Ge(BF4)2 (C2/m) | r2SCAN+rVV10 (remark: elastically unstable) | mass density: 3.40 g/cm3
InPbKCl6 (P-31c) | r2SCAN+rVV10 | mean energy of the filled indium 5s states measured from the valence band edge: -6.22 eV | In 5p electron count per atom (filled states): 1.4 | Cl 3p electron count per atom (filled states): 5.5 | mean energy of the filled chlorine 3p states measured from the valence band edge: -1.56 eV
NpHg2O4 (P-1) | r2SCAN+rVV10 | in-plane conduction-band effective mass: 3.5 m0 | density-of-states mass of conduction electrons: 7.5 m0 | N_c at 300 K: 5.2e+20 per cm³ | energy of the next same-spin conduction band above the lowest conduction band: 0.03 eV | hole mass: 0.96 m0 | in-plane hole effective mass m*_h,∥: 0.82 m0
InAu3Ba2Sb4 (P-4m2) | r2SCAN+rVV10 | absolute value of eQV_zz/h at the indium nucleus: 173 MHz | highest zero-field quadrupole resonance frequency of the In nuclei: 28.8 MHz
UK2Cl6 (P-1) | r2SCAN+U | EFG tensor eigenvalue V_zz for K: 0.69 ×10²¹ V/m² | K-site field-gradient asymmetry parameter: 0.80 | absolute value of eQV_zz/h at the potassium nucleus: 1.01 MHz | highest zero-field quadrupole resonance frequency of the K nuclei: 0.554 MHz
PtKIO6 (P312) | HSE06 | theoretical smallest direct band-gap energy E_g,dir: 3.93 eV | bandgap calculated with spin–orbit coupling (SOC): 3.69 eV | theoretical lowest direct bandgap including spin-orbit interaction: 3.69 eV
SnRb2I3Br (Immm) | HSE06 | theoretical energy gap: 1.21 eV
Tl3Mn2ZrTe6 (C2/m) | r2SCAN+rVV10 | net magnetic moment μ: 0.77 μB per atom
Cu2TlBr3 (Cmcm) | HSE06 | theoretical smallest direct band-gap energy E_g,dir: 3.33 eV | bandgap calculated with spin–orbit coupling (SOC): 2.93 eV | theoretical lowest direct bandgap including spin-orbit interaction: 3.13 eV
Sc2S3 (C2/m) | r2SCAN | Sc 3d electron count per atom (filled states): 1.6 | S 3p electron count per atom (filled states): 4.8 | mean energy of the filled sulfur 3p states measured from the valence band edge: -2.22 eV
InRbCsBr3 (Cmmm) | r2SCAN+rVV10 | cell volume per atom: 37.8 Å^3/atom
InRa2O3Cl (P4/nmm) | r2SCAN | ΔE(VB1–VB2): 0.00 eV
FeNb6As2 (P-62m) | r2SCAN | mean Bader atomic volume of niobium: 15.7 Å³ | mean Bader atomic volume of iron: 15.2 Å³ | mean Bader atomic volume of arsenic: 19.9 Å³
ilmenite-type LiAsO3 (R-3) | r2SCAN with spin–orbit coupling | valence-band spin splitting: 0.00 meV | k-linear spin-splitting coefficient of the valence band: 0.00 eV Å | spin splitting Δ_CB: 0.00 meV | CB spin-splitting coefficient α: 0.00 eV Å
Ga2Au2HfBa (P-6m2) | r2SCAN | DOS at E_F with SOC: 0.51 per eV per atom
Al3RuCo2 (P4/mmm) | r2SCAN | real permittivity ε′ at 633 nm: -1.9 | imaginary relative permittivity (2nk) at 633 nm: 16